Calculations on BaFeO2 (space group Fmm2) with r²SCAN+U yield a formation energy per atom of -2.21 eV per atom.

With r²SCAN, we obtain for RhCu$_2$ (space group P4/nmm) a total magnetic moment per atom of 0.00 Bohr magnetons per atom.

With DD-r²SCANH with spin-orbit coupling, we obtain for Mg$_2$In$_2$Se$_5$ (space group P$\bar{3}$m1) a calculated band gap E$_g$ of 1.76 eV.

With r²SCAN, we obtain for TlSr3Fe2O8 (space group Pmm2) a formation energy per atom of -2.18 eV per atom.

Calculations on Ca$_4$Fe$_2$Al$_2$O$_{11}$ (space group C2) with r²SCAN yield a mass density of 3.97 g/cc and a cohesive energy per atom of 5.65 eV per atom.

Calculations on CaAg$_4$SnTe$_4$ (space group P$\bar{3}$m1) with HSEsol yield a formation energy per atom of -0.51 eV per atom.

With r²SCAN+rVV10, we obtain for CsNbI$_6$ (space group C2/c) a mass density of 5.10 g/cc, an energy relative to competing phases of -11 meV atom⁻¹ and a cohesive energy per atom of 2.90 eV per atom.

Calculations on Cd$_2$TcO$_4$ (space group Pbam) with r²SCAN yield an atomic volume of 12.3 Å3/atom.

With PBE force theorem, Monte Carlo, we obtain for MnCuGe (space group F-43m) (transition: Curie) a Curie temperature T$_C$ from force-theorem exchange parameters of 824 K.

With r²SCAN, we obtain for YbSbO$_4$ (space group I4$_1$/amd) a mass density of 6.99 g/cc, an energy relative to competing phases of 215 meV atom⁻¹ and a cohesive energy per atom of 4.88 eV per atom.

With r²SCAN+rVV10, we obtain for CsAg$_2$Sb$_2$ (space group I4/mmm) an atomic volume of 29.9 Å3/atom.

With PBE0, we obtain for CuFe$_2$Sn$_2$O$_6$(OH)$_4$ (space group P2$_1$/c) a calculated band gap E$_g$ of 4.32 eV.

With r²SCAN, we obtain for Dion–Jacobson RbCa$_2$Ta$_3$O$_{10}$ a bulk modulus of 103 GPa.

With r²SCAN, we obtain for MnNbO$_4$ (space group I$\bar{4}$m2) (remark: the magnetic order is undecided) a largest site-resolved magnetic moment of 3.40 μ_B, a net magnetization of 0.64 T, a magnitude of the spin polarisation P at the Fermi energy of 100 % and an energy gain of the FM state over the most stable alternative spin configuration of 1 meV per magnetic atom.

With r²SCAN+rVV10, we obtain for Tl2MgPdF6 (space group I4/mmm) a total magnetic moment per atom of 0.00 Bohr magnetons per atom.

Calculations on ThV6Sn6 (space group P6/mmm) with r²SCAN+rVV10 yield an atomic volume of 18.6 Å3/atom.

With r²SCAN, we obtain for scheelite-type BaWO$_4$ a total magnetic moment per atom of 0.00 Bohr magnetons per atom.

Calculations on FePdF$_6$ (space group P4/mmm) with r²SCAN+U yield a largest site-resolved magnetic moment of 4.05 μ_B, a net magnetization of 0.00 T, a magnitude of the spin polarisation P at the Fermi energy of 0.0 % and an energy gain of the FM state over the most stable alternative spin configuration of -83 meV per magnetic atom.

Calculations on dimorphite (As$_4$S$_3$) with r²SCAN+D4 yield a calculated direct gap E$_g$^dir of 2.37 eV.

With HSE06, we obtain for Cs$_2$MgGe$_4$ (space group Fddd) a calculated band gap E$_g$ of 1.48 eV.

With r²SCAN+U+rVV10, we obtain for Mn(OH)$_3$ (space group Cc) a largest site-resolved magnetic moment of 3.40 μ_B and a net magnetization of 0.90 T.

Calculations on CsAgF$_4$ (space group C2/m) with AFQMC on cohesion (against r²SCAN) yield an auxiliary-field quantum Monte Carlo correction to the cohesive energy of -0.17 eV per atom.

Calculations on YMg3 (space group Pm-3m) with PBE yield an energy relative to competing phases of 16 meV atom⁻¹.

With r²SCAN, we obtain for Pt$_9$B (space group P$\bar{3}$1m) a bulk modulus of 258 GPa.